First-principles data

* CsCl-type PdIn(110) slab, 6.9 Å thick film: PBEsol surface formation energy 1.0 J/m^2
* orthorhombic Ru2Ir(100) slab (Immm, orthorhombic), 6.8 Å thick film: RPBE work function 3.9 eV
* GeSiO4 (Pc), (010) surface, 21.2 Å film: HSE06@PBE E_vac − E_CBM 4.5 eV
* monoclinic Rb12IClBr10 (C2/m, monoclinic): PET-MAD-S 1.6 (machine-learned potential) polycrystalline shear modulus in the Voigt-Reuss-Hill approximation 11.43 GPa, VRH-averaged elastic modulus E 27.76 GPa, highest Γ-point phonon frequency of the simulation cell 127.4 cm^-1, excess enthalpy over a mechanical mixture of C2/m Rb6ClBr5 and C2/m Rb6IBr5 -0.289 meV per atom, Hill-averaged Poisson ratio 0.215, polycrystalline P-wave velocity 2.859 km s⁻¹